Simulation summary

Ti3Pd5 (Ibam); DFT-r2SCAN; reflectance at 450 nm: 51 %; reflectance at 550 nm: 53 %; reflectance at 633 nm: 51 %; reflectance at 650 nm: 51 %
Pd2AuIn2 (Cmc2_1); DFT-r2SCAN; reflectance at 450 nm: 53 %; reflectance at 550 nm: 53 %; reflectance at 633 nm: 64 %; reflectance at 650 nm: 65 %